Simulation summary

gas-phase reaction SeH(NMe2) → SeH + NMe2
functional: a collision-limit estimate on ωB97M-V//PBE0-D3(BJ)
remark: not checked against measurements
log10 of the upper limit to the high-pressure-limit rate constant (s⁻¹) at 200 °C: -3.4
log10 of the upper limit to the high-pressure-limit rate constant (s⁻¹) at 300 °C: 0.4
log10 of the upper limit to the high-pressure-limit rate constant (s⁻¹) at 400 °C: 3.0

coherent epitaxial Pt film on Al(100)
functional: RPBE
remark: the same calculation in r2SCAN+rVV10 missed its lab check on wetting
wetting energy per atom for monolayer 1 (relative to unstrained bulk metal, negative if wetting is favorable): -1.24 eV
layer 2 addition energy per atom, relative to the equilibrium bulk metal: 0.45 eV
layer 3 addition energy per atom, relative to the equilibrium bulk metal: 0.08 eV
γ(1 ML/substrate) − γ(bare substrate), with μ_metal = E_bulk: -2.41 J m⁻²
adsorption energy per atom of the first monolayer, free-atom reference (positive = exothermic): 6.07 eV
burial energy per atom of the first monolayer, below the substrate's top layer: -0.29 eV

layered hexagonal (held flat) Al0.67Sc0.33N with Ga on 25% of the cation sites, stress-free, one quasi-random Al20Sc16Ga12N48 cell
functional: r²SCAN+rVV10
ECN of Al: 4.4
mean Al bond length: 1.972 Å
ECN of Ga: 4.4
mean Ga bond length: 2.011 Å
ECN of Sc: 4.8
mean Sc bond length: 2.116 Å

HCl on 1 ML Cl-capped Si(111) (one Cl atop each top Si), undissociated, 0.87 molecules/nm²
functional: CCSD(T)-corrected RPA+rSE//r²SCAN+rVV10
remark: not checked against measurements
adsorption energy E_ads (negative = exothermic): -0.15 eV

bare cobalt(0001), reaction MoO2Cl2 → MoOCl2* + O*, lateral cell area 0.84 nm², under 10 Pa of gas
functional: transition-state theory on optB88-vdW//r²SCAN+rVV10
remark: r2SCAN+rVV10 missed its lab check on sticking probabilities; the product can fall back, so it assumes a further step that takes 1 s; the product is barely a minimum; with estimated vibrations
log₁₀ of the net reaction rate per surface site (s⁻¹) at 150 °C, side reactions ignored: -7.2
log₁₀ of the net reaction rate per surface site (s⁻¹) at 250 °C, side reactions ignored: -5.8
log₁₀ of the net reaction rate per surface site (s⁻¹) at 350 °C, side reactions ignored: -4.8
log₁₀ of the net reaction rate per surface site (s⁻¹) at 450 °C, side reactions ignored: -4.2

isolated neutral K–Co atom pair, lowest state found, head-on (180° c.m. scattering), c.m. energies
functional: scalar-relativistic CCSD(T)
remark: not checked against measurements
distance of closest approach at 1000 eV: 0.4971 Å
distance of closest approach at 3000 eV: 0.3317 Å

Sn replacing In, plus added H, near the interface of an amorphous HfO2 layer on amorphous In2O3, 6.6 Å into the a-In2O3 from interface 1
functional: r2SCAN
remark: one site in one model; not checked against measurements
passivation energy with respect to molecular H2 for EF at midgap of amorphous In2O3 (exothermic < 0): -2.23 eV

substitutional chlorine impurity (Cl_O) in amorphous In-Ga-Zn-O of composition In:Ga:Zn = 1:2:1, O site originally coordinated by three Zn at 1.93, 1.94 and 2.01 Å and one Ga at 2.02 Å
functional: r2SCAN
remark: a learned potential made the glass; not checked against measurements; one site in one model; in a larger cell the conduction band may take its electrons
(+1/-1) transition level below the conduction band: -1.28 eV

H/a-InGaZnO4 (15.5 atoms nm⁻² adsorbed on the clean surface), surface area of 1.16 nm² per cell
functional: r²SCAN+rVV10
remark: a rebuilt layer, which a real surface needn't reach; electrons probably enter the slab's conduction band, so it's sensitive to the cell and method; one patch of a glass that a learned potential made
Bader charge before modification (mean), lifted surface Ga bonded to 1 added H: 1.96 e
mean Bader charge after the modification, lifted surface Ga bonded to 1 H of the added atoms: 1.68 e
average length of the intact Ga–O back bonds before surface modification (lifted surface Ga bonded to 1 added H): 1.828 Å
average length of the remaining back bonds to O on the modified surface, for lifted surface Ga binding 1 added H: 1.839 Å

zinc-doped ZrO2 in the polar Pca2_1 phase, Zn on 3.12% of cation sites with compensating V_O on 1.56% of O sites, no applied stress, random alloy modelled by one Zr31ZnO63 SQS, single-domain, axis convention: 1 the longest axis, 3 parallel to P on the fluorite-referenced branch
functional: PBEsol
remark: not checked against measurements
stiffness tensor element c44: 74 GPa
stiffness tensor element c55: 75 GPa
stiffness tensor element c66: 108 GPa

Ni(CH2CHCH)/NiAl(110) adsorption system (Al/Ni-terminated, 12.8 Al/nm² preadsorbed), in-plane cell area 0.94 nm²
functional: optB88-vdW//rev-vdW-DF2
remark: the same calculation in rev-vdW-DF2 missed its lab check on clean surfaces
formation energy referenced to solid Ni and gas-phase CH4 and H2: 2.41 eV
weakening of adsorption relative to the clean surface (positive if weaker): -1.43 eV

In-Ga-Zn oxide (amorphous, 1:1:2 metal atomic ratio), O atom (bonded to 2 In and 2 Zn; 2.70 Å from the defect) at an O vacancy holding one H (charge +1; as H on metal; the missing O was bonded to 3 In and 1 Zn; nearest metals Zn at 1.9 Å, In at 2.2 Å, In at 2.3 Å, In at 2.7 Å and Zn at 3.6 Å)
functional: HSE06 on r²SCAN geometries
remark: such values missed their lab check; a learned potential made the glass; includes a lasting rearrangement of the glass
electric quadrupole coupling constant C_Q of the O-17 nucleus: 1.94 MHz

free-standing (100) slab of tetragonal (P42/nmc) ZrO2 with 8 cation layers, 1 O removed from each face of the 37 Å² slab cell with 2 F added for each one, indexed using cell edges of 3.6, 3.6 and 5.2 Å
functional: r²SCAN+rVV10
remark: not checked against measurements
E_rel of the parent crystal (reference: bulk monoclinic P21/c): 60.9 meV per cation

fcc aluminum, diffusion of the W_Al-V_Al complex, path: the lowest for long-range travel
functional: PBEsol
migration barrier: 2.54 eV

oxygen vacancy in amorphous In–Ga–Zn–O (In:Ga:Zn = 1:3:6), S8 (154-atom structural model)
functional: r2SCAN
remark: a learned potential made the glass; not checked against measurements
mean ΔE over all O sites (local relaxation only, reference: most stable form found), charge +2: 2.02 eV
energy standard deviation over every O site, q = +2, local relaxation only: 0.75 eV

Hf(OtBu)4 adsorbed on hydroxylated monoclinic HfO2(-111), with 2.3 terminal OH and 2.3 bridging OH per nm², undissociated, 0.57 molecules/nm²
functional: rev-vdW-DF2//r²SCAN+rVV10
remark: not checked against measurements
adsorption energy E_ads (negative = exothermic): -2.24 eV

In-Ga-Zn oxide (amorphous, 4:1:1 metal atomic ratio), Zn atom (bonded to 4 O; 2.31 Å from the defect) at interstitial H (charge -1; as a hydroxyl; nearest metals Zn at 2.3 Å, Ga at 2.5 Å, In at 2.5 Å, Zn at 2.7 Å and Ga at 2.8 Å)
functional: HSE06 on r²SCAN geometries
remark: such values missed their lab check; a learned potential made the glass; it may ionize in a larger cell; metals trap two of the electrons, and in HSE06 such forms are almost never as stable as charge +1
⁶⁷Zn quadrupolar coupling constant C_Q: 21.8 MHz

bare (0001) surface of α-Al2O3, Ga atom (in CH3Ga; bonded to C, and to 3 O of the surface) of reacted GaMe3 (split into CH3Ga (on O) and 2 × CH3 (on Al)), coverage 0.73 × 10¹⁴ cm⁻²
functional: PBEsol ΔSCF on r²SCAN+rVV10 geometries
remark: its lab check passed, but had no case like this; its calibration, in a metal, may not carry over; other products may be lower
Ga 2p3/2 binding energy (referenced to the vacuum level of the adsorbate-free surface, calibrated to one measured line): 1122.76 eV

reaction of [Zn(H2O)6]²⁺ with C2H2N3⁻ in water to give [Zn(C2H2N3)(H2O)5]⁺ and H2O, ligand, in any protonation state: 1,2,3-triazole
functional: r²SCAN-D4/SMD//B3LYP-D4 with 12 explicit outer waters
remark: the same calculation in ωB97M-V/SMD missed its lab check; the method's mean absolute error on like measurements is 1.9 log units
log10 of the association constant at 25 °C: 5.1

amorphous In-Ga-Zn oxide (In:Ga:Zn = 4:2:3), In atom (bonded to 6 O; 3.06 Å from the defect) at interstitial H (charge -1; as H on metal; nearest metals In at 1.7 Å, In at 2.1 Å, Zn at 2.9 Å, Ga at 3.0 Å and In at 3.1 Å)
functional: LAK on r²SCAN geometries
remark: such values missed their lab check, which had only other elements; a learned potential made the glass; usually not the lowest form at this charge
QCC C_Q for In-115: 72 MHz

PtAl2 (platinum dialuminide) in Fm-3m, #225, V_Pt center
functional: r2SCAN
remark: not checked against measurements; a lower path may exist
migration activation volume: 6.0 Å³
attempt frequency from Vineyard theory: 2.4 THz
magnitude of the imaginary frequency at the saddle point: 2.4 THz

Si(001)-2×1 with H background coverage around the reaction site and one P atom just beneath that site, reaction Cl* + H* → HCl(g) (recombinative desorption) at the two atoms of one dimer (Si-Cl and Si-H), A = 2.36 nm² per surface cell
functional: transition-state theory on rev-vdW-DF2//r²SCAN+rVV10
remark: r2SCAN+rVV10 missed its lab check on barriers
log10 of the rate coefficient for crossing the barrier, in s⁻¹, at 400 °C: -0.1
log10 of the rate coefficient for crossing the barrier, in s⁻¹, at 600 °C: 3.1
log10 of the rate coefficient for crossing the barrier, in s⁻¹, at 800 °C: 5.2
log10 of the rate coefficient for crossing the barrier, in s⁻¹, at 1000 °C: 6.6

NH2/OH/NH-terminated amorphous Si2N2O (1.7, 3.4 and 3.4 groups/nm², respectively), reaction OH* + BuSH → SBu* + H2O (BuSH = butanethiol), A = 1.18 nm² per cell
functional: rev-vdW-DF2//r²SCAN+rVV10
remark: not checked against measurements; its edge-sharing tetrahedra may be unusually reactive; one patch of a glass that a learned potential made; the slab has a lower form
reaction energy to the adsorbed products, relative to the separated reactants: -0.31 eV
energy of the separated products relative to the separated reactants: 0.30 eV
byproduct desorption energy, E_des: 0.61 eV

gaseous ZnHF, name: fluorohydridozinc
functional: ωB97M-V//ωB97X-D3(BJ)
Zn 4s character of the excess-electron orbital in the relaxed anion: 40 %
H 1s character of the excess-electron orbital in the relaxed anion: 21 %
F 2p character of the excess-electron orbital in the relaxed anion: 4 %
excess-electron orbital weight outside the occupied free-atom shells (relaxed anion): 33 %
root-mean-square radius of the excess electron's orbital at the optimized anion geometry: 2.2 Å